orthorhombic Y2Zn5Ge (Cmcm, #63) was studied in DFT-r2SCAN, where its resistivity–mean free path product along the worst axis equals 57.3 ×10⁻¹⁶ Ω m². Within DFT-r2SCAN, tetragonal CrNi12Ga3 (P4/mmm, #123) is found to have a resistivity–mean free path product along the worst axis of 35.5 ×10⁻¹⁶ Ω m² and a transport spin polarisation of 25 %. Within DFT-r2SCAN, tetragonal YMgRh2 (P4/mmm, #123) is found to have a resistivity–mean free path product along the worst axis of 16.1 ×10⁻¹⁶ Ω m². Within DFT-r2SCAN, Sr2Ni7P4 (Pmn21) is found to have a resistivity–mean free path product along the worst axis of 48.0 ×10⁻¹⁶ Ω m². orthorhombic HfCu7Al5 (Imm2, #44) was studied in DFT-r2SCAN, where its resistivity–mean free path product along the worst axis equals 19.2 ×10⁻¹⁶ Ω m². Within DFT-r2SCAN, Ca2Pd3AuGa4 (P-4m2) is found to have a resistivity–mean free path product along the worst axis of 20.6 ×10⁻¹⁶ Ω m². Within DFT-r2SCAN, rhombohedral FeGa (R-3m, #166) is found to have a resistivity–mean free path product along the worst axis of 22.1 ×10⁻¹⁶ Ω m² and a transport spin polarisation of 73 %. L10 PdPt was studied in DFT-r2SCAN, where its resistivity–mean free path product along the worst axis equals 4.90 ×10⁻¹⁶ Ω m² and its transport spin polarisation equals -5 %. Within DFT-r2SCAN, monoclinic Mg3Ni4Ga2 (C2/m, #12) is found to have a resistivity–mean free path product along the worst axis of 19.4 ×10⁻¹⁶ Ω m². tetragonal YPt2In2 (P4/nmm, #129) was studied in DFT-r2SCAN, where its resistivity–mean free path product along the worst axis equals 48.4 ×10⁻¹⁶ Ω m². Zr4CNS2 (P-3m1) was studied in DFT-r2SCAN, where its resistivity–mean free path product along the worst axis equals 31.8 ×10⁻¹⁶ Ω m². orthorhombic SrRhBi3 (Pmn2_1, #31) was studied in r2SCAN+rVV10, where its resistivity–mean free path product along the worst axis equals 29.1 ×10⁻¹⁶ Ω m². Within DFT-r2SCAN, orthorhombic Pd3PtB (Imma, #74) is found to have a resistivity–mean free path product along the worst axis of 14.5 ×10⁻¹⁶ Ω m². Within r2SCAN+rVV10, monoclinic SrY5Te6 (C2/m, #12) is found to have a resistivity–mean free path product along the worst axis of 26.0 ×10⁻¹⁶ Ω m². CaAgSn (P-6m2) was studied in DFT-r2SCAN, where its resistivity–mean free path product along the worst axis equals 46.4 ×10⁻¹⁶ Ω m². monoclinic CuGe2As3 (Cc, #9) was studied in DFT-r2SCAN, where its resistivity–mean free path product along the worst axis equals 553 ×10⁻¹⁶ Ω m². orthorhombic CaRuB4 (Pbam, #55) was studied in DFT-r2SCAN, where its resistivity–mean free path product along the worst axis equals 59.4 ×10⁻¹⁶ Ω m². Sr2RhAg (P4/mmm) was studied in DFT-r2SCAN, where its resistivity–mean free path product along the worst axis equals 30.7 ×10⁻¹⁶ Ω m². Within DFT-r2SCAN, Y3PdSn3 (C2/m) is found to have a resistivity–mean free path product along the worst axis of 36.7 ×10⁻¹⁶ Ω m². Within DFT-r2SCAN, Ca2Au4GaAl3 (P-4m2) is found to have a resistivity–mean free path product along the worst axis of 41.5 ×10⁻¹⁶ Ω m². Within DFT-r2SCAN, orthorhombic Sc7Co2Te2 (Imm2, #44) is found to have a resistivity–mean free path product along the worst axis of 313 ×10⁻¹⁶ Ω m². Within DFT-r2SCAN, orthorhombic Y3Os4Si12 (Cmce, #64) is found to have a resistivity–mean free path product along the worst axis of 59.9 ×10⁻¹⁶ Ω m². orthorhombic FeZnGe (Pmmm, #47) was studied in DFT-r2SCAN, where its resistivity–mean free path product along the worst axis equals 80.3 ×10⁻¹⁶ Ω m². Within DFT-r2SCAN, Zr2Pd2CuAuIn2 (P-4m2) is found to have a resistivity–mean free path product along the worst axis of 17.9 ×10⁻¹⁶ Ω m².